Computed values

| crystal | space group | theory | result |
|---|---|---|---|
| triclinic Ta₂BaF₁₂ | P1, No. 1 | r2SCAN | hole effective mass m_h* at 9° to the [1−10] axis 16 m_e; hole effective mass m_h* at 9° to the [110] axis 30 m_e |
| tetragonal PuBa₂S₆ | P4₂/nmc, No. 137 | r²SCAN+rVV10 | hole effective mass m_h* in the (001) plane 1.1 m_e; hole effective mass along c 40 m_e |